Simulation summary

Formula; Symmetry; System; Theory; Remark; Result
4H-SiC; P63mc; O interstitial adjacent to a B dopant on a C site, 4H polytype, charge +1, Cs symmetry, local vibrational mode: the 4th highest of 4, in a phonon gap; DFT (r2SCAN); -; "fraction of the mode's kinetic energy localized on the defect's O atom 0.32; fraction of the mode's kinetic energy on a nearby C atom 0.19; kinetic energy fraction of the mode localized on a Si neighbor at 1.76 Å from the defect O 0.07; kinetic energy fraction of the mode localized on a Si neighbor at 1.75 Å from the defect O 0.07; angle between the c axis and the displacement of the defect O atom 33 degrees"
Si; -; H interstitial adjacent to a Pt substitutional, charge -1, C1 but nearly Cs symmetry, local vibrational mode: the 2nd highest of 3, a bend or wag of H across its bond to Pt; DFT (r2SCAN); the ground state's spin is unsure; "fraction of the mode's kinetic energy localized on the defect's H atom 0.96; angle between ⟨110⟩ and the displacement of the defect H atom 23 degrees"
α-quartz SiO2; P3221; B on Si's site next to F on O's site, charge 0, C1 symmetry, local vibrational mode: the highest of 5, mainly a stretch of O-B; DFT (r2SCAN); -; "fraction of the mode's kinetic energy localized on the defect's B atom 0.53; fraction of the mode's kinetic energy on an O atom 1.37 Å from the defect's B (larger fraction of 2 such atoms) 0.27; proportion of the vibrational mode's kinetic energy carried by an O neighbour 1.37 Å away from the B of the defect (lesser share of 2 such neighbours) 0.07; angle between the c axis and the displacement of the defect B atom 50 degrees"